First-principles data

- TiB2 (P6/mmm), Li migration by the vacancy mechanism, on Ti's site, paired with a vacancy of Ti: optB86b-vdW on r²SCAN geometries (remark: not checked against measurements; activation energies built on it missed their lab check) E_m in the (001) plane 4.93 eV, upper bound on the migration barrier for three-dimensional diffusion 8.47 eV, highest saddle-point energy for solute jumps, relative to the most stable solute–vacancy pair 1.66 eV
- WSi₂ (I4/mmm, #139), interstitial Ir (Irᵢ) diffusion: optB86b-vdW on r²SCAN geometries (remark: not checked against measurements) E_m in the (001) plane 3.43 eV, upper bound on the migration barrier for three-dimensional diffusion 3.83 eV